{"formula": "the reaction MoH2Cp2* + O* → MoH2(cyclo[CCHCHCHCH])(Cp)* + OH* on Mo(111)", "xc": "harmonic transition-state theory on rev-vdW-DF2", "remark": "this method missed its lab check on barriers", "log10 of the forward rate constant in s⁻¹ (200 °C, per site at unit coverages)": 6.4, "log10 of the forward rate constant in s⁻¹ (300 °C, per site at unit coverages)": 7.6, "log10 of the forward rate constant in s⁻¹ (400 °C, per site at unit coverages)": 8.4, "log10 of the backward rate constant in s⁻¹ (300 °C, per site at unit coverages)": -3.7}
{"formula": "decomposition step of surface-bound cyclic CH(CH2CH3)CH2CH2CH2CH2CH2 to cyclic C(CH2CH3)CH2CH2CH2CH2CH2 plus adsorbed H on Ru(0001)", "xc": "harmonic transition-state theory on rev-vdW-DF2", "remark": "this method missed its lab check on barriers", "log10 of the forward rate constant in s⁻¹ (200 °C)": 4.5, "log10 of the forward rate constant in s⁻¹ (300 °C)": 6.0, "log10 of the forward rate constant in s⁻¹ (400 °C)": 7.1, "log10 of the backward rate constant in s⁻¹ (300 °C, per site at unit coverages)": 6.2, "log10 of the reaction probability per collision from the gas (300 °C)": -2.5}
{"formula": "reaction Ir(C2H4)2(Cp)* → Ir(cyclo[CCHCHCHCH])(C2H4)2* + H* on Ir(111)", "xc": "harmonic transition-state theory on RPBE//rev-vdW-DF2", "remark": "the barrier may be too low, as DFT didn't follow the whole path; no saddle, as the path falls straight to the products; the reactant is unbound in this method, so this means little", "log10 of the forward rate constant in s⁻¹ (200 °C)": 10.4, "log10 of the forward rate constant in s⁻¹ (300 °C)": 10.9, "log10 of the forward rate constant in s⁻¹ (400 °C)": 11.3}
{"formula": "reaction Rh(hfac)(CO)2* + O* → Rh(CO)2* + CF3C(O)2CHC(CF3)O* on Rh(211)", "case": "hfac: hexafluoroacetylacetonate", "xc": "harmonic transition-state theory on optB88-vdW//rev-vdW-DF2", "remark": "the same calculation in rev-vdW-DF2 missed its lab check on barriers; the path may rise further; the barrier may be too low, as DFT didn't follow the whole path; a much lower path may exist; only an estimate, as no saddle converged", "log10 of the forward rate constant in s⁻¹ (200 °C, per site at unit coverages)": -2.0, "log10 of the forward rate constant in s⁻¹ (300 °C, per site at unit coverages)": 0.4, "log10 of the forward rate constant in s⁻¹ (400 °C, per site at unit coverages)": 2.2, "log10 of the backward rate constant in s⁻¹ (300 °C, per site at unit coverages)": 7.1}